Crystal; Case; Method; Remark; Initial mean Bader charge of surface O later bonded to 1 added H [e]; q_O from Bader analysis, averaged over surface O with 1 bonded added H, after modification [e]; Mean d(O–Hf) of intact back bonds, pre-modification, surface O receiving 1 added H [angstrom]; Final mean length of surviving O–Hf back bonds at surface O coordinated by 1 added H [angstrom]
restructured clean m-HfO2(001) after adsorption of 11.4 HBr molecules per nm²; periodic surface cell, 1.05 nm² in area; r2SCAN+rVV10; a rebuilt layer, which a real surface needn't reach; -1.32; -1.33; 2.102; 2.158